First-principles data

Crystal & Symmetry & System & Functional & Remark & Result \\
\hline
SrLa2Mg3Pd6Hg3 & F222 & - & DFT-PBEsol & - & atomic volume 21.2 Å³/atom \\
SnHgCu₂Se₃S & #8 & - & BEEF-vdW & doubtful: it includes the strain energy of another functional's geometry & formation energy per atom -0.25 eV atom⁻¹ \\
Nb₂TaSi₆ & #21 & (001) surface, 13.1-Å-thick slab & DFT-PBEsol & - & calculated bandgap energy 0.00 eV \\
CuYCaTe₃ & #11 & (010) surface, 8.4-Å-thick slab & DFT-PBEsol & - & surface formation energy 0.65 J/m2 \\